Calculated properties

CuNiGaAl (space group No. 99) was studied in DFT (PBEsol), where its enthalpy of formation equals -0.35 eV/atom.